Relaxed structures from a DFT study of interstitial H near the interface of HfO2 on In-terminated InP(001)

They can include metastable forms and reference structures, such as a clean host or a free molecule. Learned potentials proposed many of the starting structures, and made any amorphous part.

A periodic cell (H3Hf40In48O91P40, charge +1), relaxed in r2SCAN:
222
Lattice="11.8136 0 0 0 11.8136 0 -0.8021 0.7051 27.9106" pbc="T T T"
In 9.167 5.59 0.136
O 1.343 1.606 0.224
In 11.66 8.81 0.211
In 5.274 9.245 0.212
H 9.613 10.462 0.269
In 8.774 0.164 0.591
In 11.518 3.092 0.687
In 2.736 0.131 1.122
P 7.186 4.491 1.467
P 1.314 4.821 1.622
P 4.008 7.546 1.626
P 10.045 7.475 1.641
P 6.932 10.536 1.728
P 4.316 1.914 1.849
P 1.031 10.363 1.956
P 10.019 1.696 2.146
In 5.698 6.07 2.91
In 8.473 9.006 3.075
In 2.609 3.321 3.188
In 11.554 6.036 3.179
In 5.602 0.195 3.297
In 8.415 3.204 3.336
In 2.641 8.947 3.289
In 11.497 0.129 3.453
P 4.276 4.658 4.594
P 7.043 7.513 4.596
P 1.245 1.706 4.714
P 9.996 4.661 4.719
P 9.946 10.393 4.714
P 4.087 10.509 4.737
P 7.048 1.645 4.808
P 1.118 7.524 4.772
In 3.069 6.424 5.871
In 11.392 3.041 6.121
In 5.651 9.047 6.143
In 2.636 0.192 6.226
In 5.59 3.166 6.226
In 8.509 6.115 6.183
In 11.467 9.034 6.247
In 8.546 11.928 6.203
H 1.675 5.238 6.986
P 10.007 1.579 7.69
P 4.099 1.698 7.676
P 7.061 4.628 7.699
P 4.177 7.63 7.741
P 9.978 7.563 7.687
P 1.127 10.541 7.687
P 7.086 10.471 7.684
P 0.904 4.412 7.853
In 8.53 3.092 9.135
In 5.592 11.989 9.081
In 2.643 3.107 9.217
In 5.594 6.067 9.222
In 11.393 6.138 9.239
In 8.543 9.015 9.213
In 2.57 9.058 9.177
In 11.475 11.958 9.242
P 7.057 1.596 10.596
P 9.975 4.571 10.625
P 4.111 10.55 10.557
P 1.132 1.687 10.672
P 4.01 4.668 10.684
P 7.074 7.54 10.684
P 1.107 7.578 10.673
P 10.057 10.412 10.726
In 5.517 3.078 11.99
In 5.568 9.09 12.049
In -0.273 3.253 12.149
In 8.521 11.9 12.091
In 2.666 12.022 12.051
In 8.538 6.006 12.155
In 2.499 6.131 12.252
In -0.354 8.915 12.348
P 9.986 1.687 13.434
P 6.959 4.51 13.47
P 1.301 10.529 13.534
P 4.138 1.642 13.605
P 4.086 7.712 13.559
P 7.01 10.496 13.6
P 0.934 4.777 13.786
P 9.968 7.329 13.754
In 11.352 11.882 14.706
In 2.807 3.432 14.758
In 5.602 6.136 14.819
In 8.314 2.906 14.864
In 8.392 8.895 15.009
In 2.957 9.382 15.117
In 5.749 12.123 15.11
O 10.174 10.199 15.168
O 3.963 5.073 15.594
In 11 6.016 15.802
O 7.233 1.49 15.935
O 9.49 4.329 15.889
O 7.085 7.179 15.885
O 4.465 10.62 16.034
H 2.118 8.948 16.549
O -0.399 7.952 16.726
O 2.494 3.082 16.808
O -0.188 11.835 16.762
O 0.946 5.658 17.135
Hf 10.71 9.874 17.052
O 8.616 9.051 17.158
Hf 3.123 5.121 17.438
O 5.059 1.165 17.574
O 6.994 3.635 17.688
Hf 8.925 4.099 17.793
O 2.995 7.125 17.845
O 6.815 11.249 17.783
O 9.104 2.057 17.911
O 10.25 5.776 17.924
Hf 7.187 7.408 17.874
O -0.063 2.842 17.954
Hf 4.835 10.865 17.968
Hf 7.103 1.53 18.147
Hf 3.394 2.023 18.236
Hf 0.975 7.562 18.228
O 4.393 3.863 18.343
O 5.819 8.814 18.27
O 0.579 9.556 18.346
O 9.748 11.145 18.314
Hf 10.923 1.094 18.383
O 5.463 6.316 18.351
O 2.931 11.793 18.422
Hf 0.064 4.565 18.806
O 7.839 5.613 18.945
Hf 8.105 10.19 19.023
O 2.039 4.863 19.212
Hf 5.981 4.571 19.442
Hf 4.246 7.672 19.419
O 8.497 7.992 19.402
O 3.98 9.782 19.537
O 9.921 4.165 19.612
O 0.451 11.912 19.613
Hf 1.866 10.449 19.674
O 6.294 2.593 19.835
O -0.215 6.864 19.882
O 2.141 8.191 19.945
O 7.727 12.28 19.893
Hf 9.512 6.345 20.02
O 3.083 2.486 20.152
O 10.397 1.507 20.512
O 4.155 5.625 20.502
O 6.798 9.827 20.624
O 9.503 10.14 20.603
O 5.005 12.116 20.654
O 0.312 4.063 20.792
Hf 2.32 4.307 21.164
O 0.543 9.904 21.344
Hf 10.955 11.485 21.251
Hf 6.771 1.41 21.401
O 4.853 8.008 21.38
Hf 4.972 10.227 21.426
Hf 10.244 3.301 21.475
O 6.494 5 21.482
O 2.831 11.1 21.489
O 9.306 5.23 21.737
Hf 0.985 7.8 21.708
Hf 3.388 1.266 21.755
O 8.241 2.749 22.042
Hf 8.213 9.904 22.114
O 1.98 2.684 22.316
Hf 5.017 6.142 22.326
O 1.829 5.989 22.355
O 5.014 2.108 22.524
O 8.219 7.98 22.493
O 6.724 11.419 22.605
O 0.437 12.276 22.613
O 9.67 11.232 22.835
O -0.475 7.719 22.932
O 2.301 8.761 22.973
O 3.92 4.538 23.071
Hf 7.86 4.62 23.156
O -0.6 3.412 23.263
Hf 1.629 10.692 23.255
O 4.62 10.205 23.41
O 2.742 0.761 23.751
Hf 0.769 2.068 23.908
O 6.524 6.073 23.852
O 4.035 6.807 24.127
O 6.562 3.28 24.34
O 9.091 5.953 24.31
O 8.048 9.852 24.257
O -0.058 10.023 24.29
Hf 4.618 3.004 24.398
Hf 2.231 5.673 24.392
Hf 8.052 7.753 24.475
O 8.971 3.436 24.57
Hf 6.257 10.893 24.604
O 10.838 0.924 24.741
O 2.184 3.594 24.685
O 0.196 5.904 24.791
O 5.997 8.482 24.758
Hf 3.737 8.817 24.761
Hf 9.885 10.804 24.8
O 5.233 0.915 24.93
Hf -0.113 8.043 24.896
Hf 10.446 4.666 25.137
O 2.456 10.374 25.115
O 1.968 7.61 25.271
O 7.964 12.034 25.285
O 9.802 8.578 25.395
Hf 7.831 2.154 25.603
Hf 5.497 6.561 25.704
Hf 3.409 12.091 25.763
O 1.436 1.226 25.902
O -0.076 3.24 25.886
O 4.976 4.63 25.954
O 4.837 10.442 26.083
O 3.721 2.386 26.393
O 7.347 6.894 26.382
Hf -0.602 1.191 26.631
O 4.182 7.801 26.65
Hf 1.853 3.28 26.672
O 2.245 5.235 26.686
O 10.68 11.069 26.743
O 9.419 2.018 26.974
O 9.806 5.043 27.102
O 0.207 8.196 27.062
O 6.754 2.264 27.303
In 2.022 7.185 27.473
O 3.136 11.578 27.735
In 5.125 3.47 27.787

A periodic cell (H3Hf40In48O91P40, charge +1), relaxed in r2SCAN:
222
Lattice="11.8136 0 0 0 11.8136 0 -0.8021 0.7051 27.9106" pbc="T T T"
In 9.144 5.59 0.145
O 1.331 1.61 0.223
In 11.655 8.817 0.213
In 5.264 9.243 0.214
H 9.583 10.462 0.239
In 8.76 0.165 0.586
In 11.519 3.105 0.704
In 2.723 0.125 1.122
P 7.136 4.51 1.463
P 1.31 4.826 1.639
P 3.992 7.549 1.627
P 10.027 7.485 1.629
P 6.918 10.541 1.727
P 4.303 1.911 1.84
P 1.028 10.353 1.962
P 10.006 1.699 2.138
In 5.633 6.064 2.957
In 8.453 9.005 3.07
In 2.623 3.324 3.199
In 11.544 6.072 3.177
In 5.585 0.194 3.295
In 8.375 3.203 3.3
In 2.631 8.923 3.314
In 11.487 0.126 3.439
P 7.023 7.514 4.59
P 1.232 1.704 4.705
P 4.204 4.691 4.654
P 9.947 4.675 4.663
P 9.927 10.403 4.702
P 4.071 10.512 4.737
P 7.034 1.649 4.801
P 1.12 7.517 4.779
In 11.374 3.092 6.051
In 2.741 6.13 6.148
In 5.592 9.002 6.131
In 2.596 0.171 6.218
In 5.585 3.198 6.191
In 8.496 6.121 6.166
In 11.451 9.021 6.205
In 8.545 11.943 6.193
P 0.935 4.792 7.432
P 4.143 1.652 7.644
P 7.085 10.442 7.645
P 10.036 1.609 7.662
P 7.065 4.624 7.694
P 4.129 7.579 7.703
P 9.96 7.575 7.673
P 1.124 10.503 7.682
H 1.566 3.822 8.258
In 8.547 3.096 9.118
In 5.64 11.945 9.07
In 5.607 6.103 9.18
In 11.418 6.153 9.18
In 2.602 9.033 9.167
In 8.543 9.024 9.198
In 11.481 11.945 9.194
In 2.975 2.846 9.495
P 7.076 1.595 10.583
P 10.018 4.577 10.585
P 4.122 10.549 10.554
P 1.126 1.665 10.683
P 4.073 4.707 10.729
P 7.086 7.543 10.679
P 1.117 7.571 10.663
P 10.068 10.42 10.71
In 5.584 3.079 12.029
In 5.582 9.09 12.048
In -0.259 3.277 12.148
In 8.576 6.014 12.125
In 8.533 11.898 12.085
In 2.68 11.99 12.077
In 2.486 6.144 12.273
In -0.347 8.912 12.329
P 10.007 1.688 13.419
P 7.014 4.525 13.481
P 1.303 10.512 13.545
P 4.158 1.64 13.603
P 4.101 7.709 13.56
P 7.022 10.498 13.599
P 9.983 7.332 13.748
P 0.947 4.772 13.8
In 11.361 11.883 14.708
In 2.828 3.428 14.762
In 5.618 6.132 14.822
In 8.347 2.897 14.87
In 8.402 8.894 15.009
In 2.972 9.372 15.126
In 5.762 12.118 15.122
O 10.179 10.203 15.168
O 3.978 5.071 15.595
In 11.002 6.022 15.81
O 7.248 1.492 15.933
O 9.509 4.327 15.894
O 7.096 7.18 15.884
O 4.472 10.619 16.037
H 2.121 8.952 16.553
O -0.395 7.956 16.726
O 2.5 3.084 16.807
O -0.183 11.839 16.762
O 0.949 5.661 17.135
Hf 10.714 9.879 17.054
O 8.621 9.054 17.157
Hf 3.126 5.124 17.442
O 5.064 1.169 17.568
O 6.997 3.64 17.686
Hf 8.927 4.105 17.796
O 2.997 7.128 17.844
O 6.818 11.254 17.779
O 9.108 2.063 17.911
O 10.25 5.782 17.925
Hf 7.191 7.412 17.876
O -0.055 2.844 17.957
Hf 4.84 10.869 17.975
Hf 7.107 1.534 18.149
Hf 3.399 2.025 18.238
Hf 0.977 7.563 18.232
O 4.395 3.866 18.345
O 5.466 6.32 18.348
O 5.824 8.819 18.269
O 0.583 9.558 18.345
O 9.751 11.15 18.313
Hf 10.927 1.098 18.387
O 2.935 11.795 18.422
Hf 0.067 4.568 18.809
O 7.84 5.617 18.948
Hf 8.107 10.195 19.023
O 2.041 4.868 19.212
Hf 5.982 4.577 19.444
Hf 4.248 7.674 19.421
O 8.499 7.996 19.401
O 3.98 9.782 19.537
O 9.924 4.169 19.612
O 0.454 11.914 19.613
Hf 1.868 10.451 19.677
O 6.295 2.597 19.833
O -0.214 6.866 19.882
O 2.142 8.192 19.946
O 7.727 12.284 19.891
Hf 9.513 6.349 20.024
O 3.084 2.489 20.151
O 10.398 1.508 20.51
O 4.158 5.633 20.498
O 6.798 9.83 20.62
O 9.502 10.142 20.602
O 5.003 12.117 20.644
O 0.313 4.066 20.792
Hf 2.32 4.309 21.169
O 0.543 9.905 21.342
Hf 10.955 11.486 21.252
Hf 6.767 1.413 21.401
O 4.853 8.013 21.381
Hf 4.973 10.231 21.428
Hf 10.242 3.302 21.477
O 6.492 5.002 21.482
O 2.832 11.099 21.49
O 9.305 5.231 21.736
Hf 0.984 7.801 21.711
Hf 3.384 1.267 21.755
O 8.239 2.749 22.04
Hf 8.211 9.905 22.113
O 1.977 2.684 22.315
Hf 5.014 6.145 22.328
O 1.825 5.99 22.357
O 5.012 2.106 22.52
O 8.217 7.982 22.491
O 6.716 11.419 22.6
O 0.436 12.277 22.613
O 9.667 11.233 22.832
O -0.478 7.721 22.931
O 2.298 8.762 22.976
O 3.915 4.537 23.06
Hf 7.857 4.623 23.157
O -0.604 3.409 23.258
Hf 1.626 10.693 23.258
O 4.616 10.206 23.411
O 2.739 0.763 23.751
O 6.519 6.075 23.85
Hf 0.764 2.07 23.909
O 4.028 6.807 24.126
O 6.558 3.283 24.332
O 9.086 5.956 24.31
O 8.041 9.854 24.253
O -0.061 10.025 24.29
Hf 4.611 3.007 24.396
Hf 2.222 5.674 24.398
Hf 8.045 7.756 24.475
O 8.967 3.441 24.57
Hf 6.251 10.896 24.605
O 10.836 0.924 24.738
O 2.182 3.595 24.684
O 0.187 5.906 24.795
O 5.991 8.48 24.758
Hf 3.732 8.817 24.766
Hf 9.88 10.807 24.8
O 5.23 0.919 24.929
Hf -0.119 8.045 24.898
O 2.452 10.375 25.117
Hf 10.434 4.672 25.153
O 1.962 7.611 25.275
O 7.959 12.038 25.275
O 9.795 8.583 25.389
Hf 7.823 2.157 25.599
Hf 5.49 6.562 25.705
Hf 3.405 12.093 25.766
O 1.431 1.228 25.903
O -0.08 3.242 25.88
O 4.965 4.629 25.94
O 4.834 10.444 26.083
O 3.716 2.388 26.39
O 7.342 6.89 26.379
Hf -0.612 1.197 26.631
O 4.178 7.803 26.65
Hf 1.847 3.278 26.674
O 2.236 5.234 26.685
O 10.672 11.074 26.742
O 9.408 2.02 26.964
O 9.794 5.047 27.112
O 0.194 8.196 27.061
O 6.744 2.268 27.297
In 2.004 7.18 27.484
O 3.129 11.578 27.734
In 5.116 3.475 27.784

A periodic cell (H3Hf40In48O91P40, charge +1), relaxed in r2SCAN:
222
Lattice="11.8136 0 0 0 11.8136 0 -0.8021 0.7051 27.9106" pbc="T T T"
H 9.441 10.471 0.05
In 9.087 5.65 0.168
In 11.666 8.812 0.24
In 5.257 9.18 0.173
O 1.448 1.508 0.31
In 11.357 3.044 0.456
In 8.666 0.116 0.627
In 2.79 11.837 1.166
P 7.157 4.468 1.504
P 1.162 4.778 1.51
P 3.976 7.519 1.645
P 10.021 7.496 1.66
P 6.864 10.482 1.767
P 4.347 1.87 1.895
P 1.045 10.3 2.01
P 9.998 1.651 2.108
In 2.209 2.933 2.78
In 5.654 6.047 2.925
In 8.428 8.974 3.122
In 11.507 6.016 3.195
In 8.423 3.153 3.349
In 5.592 0.14 3.388
In 2.622 8.854 3.373
In 11.436 11.877 3.444
H 3.464 3.837 4.306
P 7.01 7.461 4.624
P 1.18 1.629 4.724
P 9.979 4.625 4.729
P 9.906 10.359 4.74
P 7.053 1.62 4.842
P 4.351 4.809 4.844
P 1.106 7.437 4.8
P 4.067 10.449 4.773
In 11.461 3.116 6.177
In 8.509 6.086 6.209
In 5.598 8.963 6.186
In 11.459 8.98 6.23
In 8.556 11.917 6.249
In 2.638 11.964 6.243
In 5.639 3.125 6.319
In 2.638 6.093 6.307
P 10.049 1.592 7.69
P 4.085 1.667 7.698
P 1.136 4.569 7.67
P 9.987 7.528 7.702
P 4.118 7.565 7.745
P 7.075 10.428 7.684
P 1.117 10.499 7.686
P 7.083 4.62 7.763
In 5.599 11.96 9.088
In 2.602 3.14 9.18
In 8.573 3.08 9.165
In 5.567 6.074 9.247
In 11.49 6.069 9.162
In 2.592 9.037 9.192
In 8.553 8.992 9.216
In 11.49 11.944 9.24
P 7.07 1.579 10.593
P 10.034 4.575 10.611
P 4.118 10.542 10.575
P 1.145 1.684 10.662
P 4.007 4.64 10.696
P 7.082 7.528 10.695
P 1.111 7.557 10.668
P 10.066 10.401 10.723
In 5.532 3.067 11.986
In 2.675 12.027 12.049
In -0.253 3.242 12.149
In 8.573 5.997 12.135
In 5.578 9.079 12.055
In 8.534 11.89 12.089
In 2.508 6.122 12.249
In -0.34 8.898 12.333
P 9.996 1.683 13.436
P 6.986 4.505 13.459
P 1.309 10.522 13.528
P 4.152 1.638 13.61
P 4.096 7.701 13.566
P 7.026 10.486 13.603
P 0.946 4.768 13.797
P 9.981 7.324 13.758
In 11.363 11.873 14.701
In 2.826 3.43 14.757
In 5.624 6.126 14.81
In 8.331 2.907 14.867
In 8.403 8.885 15.012
In 2.966 9.38 15.111
In 5.769 12.12 15.095
O 10.178 10.198 15.179
O 3.985 5.07 15.606
In 11.013 6.011 15.8
O 7.239 1.496 15.944
O 9.502 4.331 15.907
O 7.095 7.17 15.9
O 4.474 10.624 16.031
H 2.131 8.943 16.549
O -0.4 7.951 16.739
O 2.502 3.086 16.813
O -0.192 11.845 16.764
O 0.949 5.662 17.148
Hf 10.712 9.876 17.058
O 8.619 9.059 17.169
Hf 3.121 5.12 17.435
O 5.067 1.171 17.589
O 7.001 3.643 17.7
Hf 8.933 4.103 17.808
O 6.822 11.254 17.792
O 9.111 2.062 17.92
O 10.258 5.779 17.949
O 3.004 7.123 17.856
Hf 7.193 7.412 17.884
O -0.053 2.852 17.968
Hf 4.842 10.872 17.959
Hf 7.108 1.535 18.15
Hf 3.402 2.031 18.241
Hf 0.984 7.571 18.229
O 5.823 8.821 18.273
O 0.587 9.565 18.348
O 9.76 11.147 18.334
Hf 10.931 1.101 18.38
O 4.397 3.876 18.352
O 5.474 6.329 18.387
O 2.936 11.8 18.42
Hf 0.07 4.572 18.824
O 7.847 5.616 18.959
Hf 8.111 10.196 19.03
O 2.044 4.866 19.221
Hf 4.25 7.686 19.425
O 8.507 7.997 19.412
Hf 5.986 4.577 19.452
O 3.989 9.795 19.54
O 9.928 4.163 19.636
O 0.453 11.923 19.616
Hf 1.872 10.464 19.672
O 6.3 2.601 19.843
O -0.201 6.877 19.895
O 2.149 8.206 19.949
O 7.739 12.288 19.9
Hf 9.523 6.353 20.021
O 3.091 2.492 20.158
O 10.407 1.527 20.533
O 4.149 5.613 20.535
O 6.805 9.834 20.632
O 9.505 10.141 20.619
O 5.018 12.133 20.665
O 0.32 4.075 20.817
Hf 2.331 4.324 21.171
Hf 10.95 11.492 21.242
O 0.549 9.914 21.346
Hf 6.792 1.428 21.406
O 4.851 8.013 21.39
Hf 4.978 10.242 21.42
Hf 10.261 3.316 21.504
O 6.495 5.02 21.5
O 2.835 11.123 21.481
Hf 0.986 7.809 21.705
Hf 3.418 1.282 21.758
O 9.326 5.248 21.755
O 8.252 2.775 22.043
Hf 8.215 9.924 22.128
O 2.01 2.7 22.327
Hf 5.008 6.155 22.345
O 1.838 6.006 22.361
O 5.038 2.137 22.532
O 8.205 8.006 22.515
O 6.734 11.44 22.604
O 0.436 12.284 22.601
O 9.682 11.248 22.847
O -0.467 7.748 22.941
O 2.313 8.777 22.97
O 3.916 4.547 23.133
Hf 7.861 4.651 23.153
Hf 1.634 10.701 23.241
O -0.573 3.434 23.327
O 4.616 10.251 23.402
O 2.735 0.768 23.746
Hf 0.798 2.049 23.878
O 6.513 6.085 23.872
O 4.026 6.828 24.145
O 9.076 5.995 24.316
O 8.045 9.887 24.279
O -0.054 10.064 24.301
Hf 4.668 3.029 24.418
O 6.597 3.289 24.36
Hf 2.214 5.696 24.408
O 8.993 3.463 24.546
Hf 8.04 7.79 24.496
Hf 6.258 10.933 24.598
O 2.046 3.639 24.72
O 5.976 8.51 24.727
Hf 3.743 8.849 24.744
O 10.851 0.974 24.777
O 0.189 5.95 24.808
Hf 9.883 10.839 24.815
O 5.218 0.941 24.924
Hf -0.112 8.085 24.904
Hf 10.435 4.717 25.123
O 2.456 10.401 25.109
O 7.979 12.094 25.247
O 1.968 7.645 25.28
O 9.802 8.621 25.396
Hf 7.889 2.194 25.633
Hf 5.482 6.588 25.709
Hf 3.411 12.117 25.754
O 1.406 1.315 25.865
O 5.016 4.645 25.973
O 4.845 10.479 26.067
O -0.178 3.41 26.212
O 3.709 2.419 26.388
O 7.305 6.984 26.401
Hf -0.564 1.19 26.671
Hf 1.836 3.327 26.713
O 2.311 5.271 26.686
O 4.189 7.871 26.663
O 10.686 11.089 26.776
O 9.46 2.064 27.002
O 9.632 5.117 27.04
O 0.195 8.204 27.071
O 6.751 2.26 27.304
In 2.017 7.206 27.474
O 3.126 11.539 27.7
In 5.126 3.475 27.795

A periodic cell (H3Hf40In48O91P40, net moment 1 μB), relaxed in r2SCAN:
222
Lattice="11.8136 0 0 0 11.8136 0 -0.8021 0.7051 27.9106" pbc="T T T"
In 9.239 5.478 0.152
In 11.628 8.794 0.233
In 5.268 9.15 0.198
O 1.344 1.651 0.255
In 8.559 0.105 0.632
In 11.267 3.071 0.578
In 2.736 0.057 1.106
P 7.089 4.525 1.491
P 1.12 4.808 1.573
P 9.943 7.524 1.634
P 3.916 7.54 1.653
P 6.813 10.478 1.824
P 4.273 1.878 1.879
P 0.994 10.348 1.972
P 9.908 1.605 2.131
In 2.201 2.992 2.837
In 5.532 5.999 2.93
In 8.406 8.975 3.146
In 11.426 6.077 3.188
In 8.345 3.184 3.308
In 5.516 0.168 3.394
In 2.559 8.898 3.355
In 11.381 11.868 3.46
H 3.376 3.817 4.444
P 6.937 7.45 4.612
P 1.122 1.642 4.732
P 9.919 4.637 4.712
P 6.996 1.648 4.841
P 1.055 7.478 4.804
P 9.861 10.367 4.787
P 4.012 10.463 4.786
P 4.276 4.815 4.921
In 2.583 0.167 6.25
In 11.4 3.136 6.169
In 8.449 6.095 6.194
In 5.558 8.967 6.178
In 5.599 3.134 6.349
In 2.565 6.125 6.33
In 11.418 8.994 6.26
In 8.503 11.948 6.251
P 10.001 1.614 7.701
P 4.039 1.672 7.716
P 1.072 4.583 7.682
P 9.936 7.526 7.708
P 7.029 10.442 7.684
P 1.079 10.515 7.713
P 7.048 4.633 7.784
P 4.074 7.585 7.759
In 5.558 11.966 9.095
In 8.536 3.097 9.182
In 2.557 3.158 9.179
In 11.437 6.078 9.175
In 8.511 9.004 9.21
In 2.56 9.055 9.209
In 11.447 11.966 9.246
In 5.525 6.09 9.252
P 7.033 1.587 10.602
P 9.998 4.583 10.635
P 4.088 10.553 10.595
P 1.111 1.699 10.672
P 3.969 4.649 10.704
P 7.048 7.54 10.702
P 1.076 7.564 10.674
P 10.029 10.408 10.724
In 5.496 3.076 11.992
In 8.543 6.017 12.145
In 5.553 9.091 12.067
In 8.501 11.896 12.091
In 2.647 12.044 12.057
In -0.283 3.251 12.163
In 2.478 6.135 12.255
In 11.445 8.911 12.334
P 9.973 1.68 13.438
P 6.959 4.513 13.458
P 1.291 10.528 13.531
P 4.125 1.646 13.625
P 4.071 7.71 13.574
P 7.002 10.496 13.615
P 0.926 4.773 13.81
P 9.964 7.334 13.761
In 11.348 11.88 14.706
In 2.808 3.441 14.778
In 5.612 6.143 14.811
In 8.308 2.913 14.858
In 8.395 8.9 15.015
In 2.952 9.392 15.121
In 5.747 12.13 15.114
O 10.174 10.201 15.184
O 3.984 5.073 15.603
In 11.034 6.016 15.791
O 7.238 1.491 15.938
O 9.504 4.326 15.878
O 7.089 7.186 15.888
O 4.47 10.618 16.047
H 2.12 8.961 16.56
O -0.374 7.953 16.731
O 2.52 3.095 16.831
O -0.17 11.828 16.764
O 0.986 5.667 17.14
Hf 10.728 9.87 17.059
O 8.63 9.047 17.167
Hf 3.167 5.136 17.453
O 5.079 1.165 17.582
O 7.022 3.635 17.686
Hf 8.953 4.094 17.782
O 6.835 11.248 17.792
O 9.128 2.052 17.907
O 10.285 5.768 17.91
O 3.027 7.143 17.853
Hf 7.212 7.412 17.875
O -0.033 2.834 17.952
Hf 4.855 10.869 17.976
Hf 7.124 1.531 18.148
Hf 1.005 7.569 18.231
Hf 3.42 2.031 18.252
O 5.482 6.316 18.346
O 5.847 8.815 18.29
O 9.769 11.14 18.323
Hf 10.947 1.088 18.385
O 4.425 3.865 18.356
O 0.6 9.56 18.361
O 2.953 11.799 18.434
Hf 0.103 4.562 18.796
O 7.87 5.616 18.93
Hf 8.125 10.191 19.039
O 2.074 4.872 19.218
Hf 6.013 4.581 19.445
Hf 4.274 7.678 19.433
O 8.527 7.992 19.41
O 4.005 9.79 19.548
O 9.957 4.16 19.597
O 0.477 11.915 19.62
Hf 1.892 10.454 19.688
O 6.312 2.6 19.832
O -0.183 6.862 19.875
O 7.746 12.287 19.895
Hf 9.552 6.343 20.002
O 2.168 8.197 19.957
O 3.108 2.491 20.166
O 10.419 1.503 20.51
O 4.19 5.645 20.507
O 6.825 9.834 20.64
O 9.521 10.152 20.619
O 5.026 12.13 20.665
O 0.345 4.065 20.782
Hf 2.349 4.324 21.174
Hf 10.986 11.487 21.263
Hf 6.794 1.427 21.402
O 4.873 8.026 21.394
O 0.576 9.912 21.356
Hf 5.001 10.239 21.438
Hf 10.268 3.299 21.459
O 6.527 5.023 21.476
O 2.863 11.107 21.508
O 9.345 5.238 21.716
Hf 1.024 7.803 21.726
Hf 3.419 1.28 21.775
O 8.262 2.766 22.009
Hf 8.236 9.925 22.14
O 2.024 2.705 22.335
Hf 5.053 6.161 22.343
O 1.875 6 22.366
O 5.045 2.13 22.537
O 8.23 8.009 22.519
O 6.75 11.441 22.605
O 0.465 12.285 22.621
O -0.448 7.747 22.935
O 9.713 11.226 22.852
O 2.319 8.764 23.004
O 3.961 4.562 23.077
Hf 7.886 4.64 23.147
O -0.536 3.404 23.222
Hf 1.658 10.703 23.272
O 4.671 10.21 23.425
O 2.749 0.77 23.771
Hf 0.823 2.075 23.93
O 6.554 6.077 23.86
O 4.074 6.834 24.147
O 9.135 5.968 24.262
O 8.064 9.882 24.296
O -0.016 10.044 24.327
Hf 4.654 3.029 24.429
O 6.607 3.308 24.37
Hf 2.307 5.677 24.421
O 9.028 3.44 24.486
Hf 8.094 7.762 24.5
Hf 6.291 10.96 24.614
O 2.284 3.59 24.709
O 0.283 5.928 24.74
O 10.894 0.914 24.763
O 6.035 8.465 24.779
Hf 3.79 8.833 24.789
Hf 9.913 10.818 24.824
O 5.232 0.942 24.927
Hf -0.063 8.059 24.903
Hf 10.537 4.667 25.01
O 2.503 10.384 25.125
O 8.007 12.134 25.203
O 2.022 7.626 25.331
O 9.843 8.599 25.379
Hf 7.922 2.225 25.625
Hf 5.555 6.59 25.738
O 0.013 3.211 25.796
Hf 3.439 12.098 25.794
O 4.967 4.659 25.932
O 1.483 1.208 25.966
O 4.893 10.468 26.091
O 3.756 2.395 26.448
O 7.408 6.866 26.394
Hf -0.561 1.204 26.653
Hf 1.875 3.282 26.701
O 2.254 5.239 26.712
O 4.256 7.858 26.697
O 10.639 11.1 26.796
O 9.935 5.069 26.898
O 9.52 2.159 26.971
O 0.183 8.201 27.066
O 6.762 2.294 27.292
In 1.974 7.171 27.515
O 3.158 11.523 27.742
In 5.136 3.518 27.798
H 8.469 11.241 27.772
